Computed values

r2SCAN meta-GGA run on Si dangling bond (backed by two Si and one Ge) with added NH2 near the interface of SiO2 on Si0.5Ge0.5(001) strained to Si, 0.8 Å into the Si0.5Ge0.5 from interface 2 (remark: one site in one model; the site was built around H, so may be tight; a lower structure may be missing; its depth differs with its charge; not checked against measurements) finished: binding energy (positive if bound) relative to a free NH2 radical (charge 0 before and after) = 3.49 eV, binding energy (positive if bound) relative to a free NH2 radical (Fermi level at the VBM of Si0.5Ge0.5) = 3.49 eV, binding energy (positive if bound) relative to a free NH2 radical (Fermi level at mid-gap of Si0.5Ge0.5) = 3.48 eV, binding energy (positive if bound) relative to a free NH2 radical (Fermi level at the CBM of Si0.5Ge0.5) = 3.27 eV
r2SCAN meta-GGA run on a Si dangling bond (backed by three Si) with added NH2 near the interface of Al2O3 on Si(001), 0.9 Å into the Si from interface 1, the upper (001) face of Si against Al2O3 (remark: one site in one model; the site was built around H, so may be tight; a lower structure may be missing; the passivant also bonds to other atoms; its depth differs with its charge; not checked against measurements) finished: binding energy (positive if bound) relative to a free NH2 radical (charge 0 before and after) = 3.69 eV, binding energy (positive if bound) relative to a free NH2 radical (Fermi level at the VBM of Si) = 3.69 eV, binding energy (positive if bound) relative to a free NH2 radical (Fermi level at mid-gap of Si) = 3.69 eV, binding energy (positive if bound) relative to a free NH2 radical (Fermi level at the CBM of Si) = 3.31 eV
r2SCAN meta-GGA run on C dangling bond (backed by three Si, a C adatom over a second-layer C) with added NH2 near the interface of SiO2 on the polar faces of 4H-SiC, 0.4 Å into the amorphous SiO2 from interface 1, the Si face, (0001), of 4H-SiC against SiO2 (remark: one site in one model; the site was built around H, so may be tight; a lower structure may be missing; its depth differs with its charge; not checked against measurements) finished: binding energy (positive if bound) relative to a free NH2 radical (charge 0 before and after) = 3.59 eV, binding energy (positive if bound) relative to a free NH2 radical (Fermi level at the CBM of 4H-SiC) = 3.59 eV
HISS run on Si dangling bond (backed by three O) with added NH2 near the interface of SiO2 on Si(110), 4.3 Å into the amorphous SiO2 from interface 2 (remark: one site in one model; the site was built around H, so may be tight; a lower structure may be missing; not checked against measurements) finished: binding energy (positive if bound) relative to a free NH2 radical (charge 0 before and after) = 5.09 eV, binding energy (positive if bound) relative to a free NH2 radical (Fermi level at the VBM of Si) = 4.00 eV, binding energy (positive if bound) relative to a free NH2 radical (Fermi level at mid-gap of Si) = 4.71 eV, binding energy (positive if bound) relative to a free NH2 radical (Fermi level at the CBM of Si) = 5.09 eV
HISS run on As dangling bond (backed by one Al, one Ga and one In) with added NH2 near the interface of Al2O3 on As-terminated In0.5Ga0.5As(001), 0.8 Å into the In0.5Ga0.5As from interface 2, the lower As-terminated (001) face of In0.5Ga0.5As against Al2O3 (remark: one site in one model; the defect moves or rebonds away from this site; the site was built around H, so may be tight; a lower structure may be missing; the passivant also bonds to other atoms; not checked against measurements) finished: binding energy (positive if bound) relative to a free NH2 radical (Fermi level at the VBM of In0.5Ga0.5As) = 2.32 eV, binding energy (positive if bound) relative to a free NH2 radical (Fermi level at mid-gap of In0.5Ga0.5As) = 2.73 eV